Computed values

BaIr (No. 166)
functional: HSE06
theoretical bandgap energy: 0.00 eV

ordered Cd0.25Hg0.25Zn0.5Se (No. 6), neutral Se vacancy (next to 2 Cd, 1 Hg and 1 Zn), supercell size: 32 atoms
functional: PBE0
theoretical width of the largest electronic gap close to EF: 2.562 eV
theoretical ε(lowest unoccupied) − ε(highest occupied): 2.562 eV

hexagonal perovskite Ba5O15Ta4, Zr incorporated on the Ta sublattice (3-fold site), 1 out of 4
functional: PBEsol
net magnetic moment of the simulation cell (spin only): 1 μB
largest atomic spin magnetic moment: 0.271 μB

Au2Cu3Sn (No. 5)
functional: r2SCAN+SOC
DOS within ~0.4 eV of EF: 0.271 states/eV per atom

ordered In0.4Ga0.6P0.8As0.2 (No. 44), neutral P self-interstitial, supercell size: 30 atoms, reference: pure elements
functional: AM05
remark: doubtful: it includes the strain energy of another functional's geometry
formation energy E_f: 2.56 eV

Ba2SnZn(110) surface (No. 225), 5.8-Å-thick slab
functional: MACE-MPA-0+D3(BJ) (machine-learned potential)
surface energy σ: 0.50 J/m^2

ordered Sn0.5Si0.4Ge0.1 (No. 8)
functional: mBEEF
remark: doubtful: it includes the strain energy of another functional's geometry
formation energy from the elements: 0.16 eV per atom

Ag4As3Ba2Bi (No. 115)
functional: r2SCAN
lattice parameter a: 4.627 angstrom
cell length c: 11.60 angstrom

ordered Pb2CdSe1.5Te1.5 (No. 8), neutral Pb vacancy (site 2 of 4), supercell size: 36 atoms
functional: PBEsol
theoretical width of the largest electronic gap close to EF: 0.403 eV
theoretical ε(lowest unoccupied) − ε(highest occupied): 0.000 eV

Ba3ScO (Pm-3m)
functional: MACE-MPA-0 (machine-learned potential)
longitudinal sound velocity vl (polycrystalline): 3.030 km/s
transverse elastic wave velocity in the polycrystal: 1.714 km/s
θD from elastic constants: 172.9 K

MgNZr3 (No. 47), neutral N vacancy, supercell size: 30 atoms, reference: pure elements
functional: PBEsol
formation energy E_f: 4.37 eV

Ni4PdSc (No. 216), neutral Pd antisite on the Ni site, supercell size: 24 atoms, reference: pure elements
functional: r2SCAN+rVV10
formation energy E_f: 0.07 eV

InAu2SnBi (C2/m)
functional: PBEsol
shortest interatomic distance: 2.781 angstrom

GaRhV2(100) surface (No. 139), 4.1-Å-thick slab
functional: HSEsol
remark: doubtful: it includes the strain energy of another functional's geometry
surface energy σ: 2.45 J/m^2

Eu2H6Ru (No. 225)
functional: HSE06
largest atomic spin magnetic moment: 6.874 μB

At4Ba4Pb(001) surface (No. 12), 10.6-Å-thick slab
functional: PET-MAD-S 1.6 (machine-learned potential)
surface energy σ: 0.08 J/m^2

ordered ZnS0.75Te0.25 (No. 115), neutral S vacancy (site 2 of 2), supercell size: 32 atoms
functional: PBEsol
theoretical width of the largest electronic gap close to EF: 1.259 eV
theoretical ε(lowest unoccupied) − ε(highest occupied): 1.259 eV

BaBi2Mg(100) surface (No. 129), 4.7-Å-thick slab
functional: r2SCAN
theoretical direct gap Eg,dir: 0.414 eV

CuKSe(11-20) surface (No. 194), 6.2-Å-thick slab
functional: PBEsol
E_vac − E_CBM: 2.55 eV

Y3In4 (R-3), neutral Y vacancy, 28-atom cell
functional: r2SCAN+SOC
DOS within ~0.4 eV of EF: 0.570 states/eV per atom

davemaoite (calcium metasilicate) (No. 221), Re incorporated on the Si sublattice, 1 out of 8
functional: r2SCAN+D3(BJ)-ATM
theoretical width of the largest electronic gap close to EF: 1.952 eV
theoretical ε(lowest unoccupied) − ε(highest occupied): 1.952 eV

Ti2Bi (I4/mmm)
functional: PBEsol
volume per atom: 19.7 A^3/atom

Co2N (dicobalt nitride), slab cut parallel to the (100) plane, approx. thickness 8 Å, Ir instead of the outermost Co
functional: vdW-DF3-opt2
DOS within ~0.2 eV of EF: 0.894 states/eV per atom

C3Nb2Y2(001) surface (No. 12), 10.9-Å-thick slab
functional: WC
WF: 3.20 eV